Simulation summary

HSE06+D3(BJ) gives S at the O site near the interface of a-Al₂O₃ on ML MoS₂ (a-Al₂O₃ side, 6.6 Å from interface 1, site with 3 Al nearest neighbors) (remark: one site in one model; one charge is only metastable; this method missed its lab check; includes rebonding) an unrelaxed +1 → 0 transition level above the valence band of monolayer MoS₂ of 1.58 eV, an energy gained by relaxing the defect in charge state 0 from the geometry of charge state +1 of 1.65 eV and a 1D configuration coordinate offset ΔQ, charge states +1/0 of 9.9 amu^½ Å.